DFT results

- baddeleyite-type hafnia, Be(Hf), charge state -2: r2SCAN (remark: such values missed their lab check) initial-state O 1s binding-energy shift from the perfect crystal (one atom 1.7 Å from the defect's centre) -0.57 eV, initial-state O 1s binding-energy shift from the perfect crystal (mean over 2 atoms 1.8 Å from the defect's centre) -0.48 eV, initial-state O 1s binding-energy shift from the perfect crystal (one atom 2.6 Å from the defect's centre) -1.09 eV, initial-state O 1s binding-energy shift from the perfect crystal (one atom 2.7 Å from the defect's centre, the 3rd highest in value of 3 sorts there) -1.11 eV, initial-state O 1s binding-energy shift from the perfect crystal (one atom 2.7 Å from the defect's centre, the 2nd highest in value of 3 sorts there) -1.04 eV, initial-state O 1s binding-energy shift from the perfect crystal (one atom 2.7 Å from the defect's centre, the highest in value of 3 sorts there) -0.96 eV